Simulation summary

Cl on O's site in amorphous In-Ga-Zn oxide (In:Ga:Zn = 1:2:1), mean over sites by r2SCAN meta-GGA (remark: a learned potential made the glass; not checked against measurements; a lower hop is often missed; one hop doesn't show how mobile it is) → lowest single-jump migration energy of Cl (charge +1) 2.10 eV
one F atom replacing one O atom in amorphous Ga-Zn oxide (Ga:Zn atomic ratio 5:1), site-averaged by HISS (remark: a learned potential made the glass; not checked against measurements; a lower hop is often missed; one hop doesn't show how mobile it is) → lowest single-jump migration energy of F (charge +1) 1.34 eV
interstitial F in amorphous In-Ga-Zn oxide (In:Ga:Zn = 3:1:1), mean over sites by HISS (remark: a learned potential made the glass; not checked against measurements; a lower hop is often missed; one hop doesn't show how mobile it is) → lowest single-jump migration energy of F (charge -1) 0.96 eV
interstitial O in a non-crystalline In-Ga-Zn mixed oxide (In:Ga:Zn = 3:2:1 by moles of metal), site-averaged by r2SCAN meta-GGA (remark: a learned potential made the glass; not checked against measurements; it may sooner change its charge at most sites; a lower hop is often missed) → lowest single-hop barrier (charge 0, the O-O bond passes to another pair of O) 1.06 eV
an O vacancy holding one H in amorphous In-Sn oxide (In:Sn = 5:1), mean over sites by r2SCAN meta-GGA (remark: a learned potential made the glass; not checked against measurements; in r2SCAN it would probably ionise first at some sites) → easiest single-hop barrier for conversion of metal-bound hydrogen to hydroxyl, charge state +1 1.15 eV
Cl_O in amorphous In-Ga-Zn-O (In:Ga:Zn = 5:1:3), site-averaged by DD-PBE0 (remark: a learned potential made the glass; not checked against measurements; a lower hop is often missed; one hop doesn't show how mobile it is) → lowest single-jump migration energy of Cl (charge +1) 1.26 eV
an O vacancy holding one H in amorphous In-Al oxide (In:Al = 2:1), mean over sites by HISS (remark: a learned potential made the glass; not checked against measurements; in r2SCAN it would probably ionise first at some sites) → lowest Em for one H jump from metal to metal, charge +1 1.26 eV
interstitial O in a non-crystalline In-Ga-Zn mixed oxide (In:Ga:Zn = 1:3:2 by moles of metal), mean over 4 sites with 2 Ga + 1 Zn around the defect's anion by HSE06 hybrid DFT (remark: a learned potential made the glass; not checked against measurements; it may sooner change its charge at some sites; a lower hop is often missed) → lowest single-hop barrier (charge -2, the spare oxide ion moves on) 1.28 eV
interstitial F in a non-crystalline In-Ga-Zn mixed oxide (In:Ga:Zn = 1:1:2 by moles of metal), site-averaged by DD-PBE0 (remark: a learned potential made the glass; not checked against measurements; a lower hop is often missed; one hop doesn't show how mobile it is) → lowest single-jump migration energy of F (charge -1) 1.10 eV
Cl interstitial defect in amorphous In2O3, site-averaged by r2SCAN meta-GGA (remark: a learned potential made the glass; not checked against measurements; a lower hop is often missed; one hop doesn't show how mobile it is) → lowest single-jump migration energy of Cl (charge -1) 1.72 eV
F_i in a-In-Ga-O (In:Ga = 1:1), site-averaged by HSE06 hybrid DFT (remark: a learned potential made the glass; not checked against measurements; a lower hop is often missed; one hop doesn't show how mobile it is) → lowest single-jump migration energy of F (charge -1) 1.00 eV
H interstitial in amorphous In-Ga-Sn-Zn-O with atomic ratio In:Ga:Sn:Zn = 2:1:1:2, site-averaged by HSE06 hybrid DFT (remark: a learned potential made the glass; not checked against measurements; in r2SCAN it would probably ionise first at some sites) → lowest Em for one H jump from metal to metal, charge -1 0.98 eV
oxygen vacancy in amorphous In–Nb–O (In:Nb = 5:1), site-averaged by DD-PBE0 (remark: a learned potential made the glass; not checked against measurements) → Em,min for one vacancy hop, q = +2 0.55 eV
Cl_i in a-In-Ga-O (In:Ga = 1:5), mean over 3 sites with 1 In + 1 Ga around the defect's anion by HSE06 hybrid DFT (remark: a learned potential made the glass; not checked against measurements; a lower hop is often missed; one hop doesn't show how mobile it is) → lowest single-jump migration energy of Cl (charge -1) 1.05 eV
H_i in a-In-Sc-O (In:Sc = 5:1), site-averaged by HISS (remark: a learned potential made the glass; not checked against measurements) → minimum activation energy for a single proton jump to another O, charge state +1 0.72 eV
O-site F dopant in a-InGaZnO4, site-averaged by HSE06 (relaxed in HSE06) (remark: a learned potential made the glass; not checked against measurements; a lower hop is often missed; one hop doesn't show how mobile it is; the sites that gave a value needn't be typical) → lowest single-jump migration energy of F (charge +1) 1.81 eV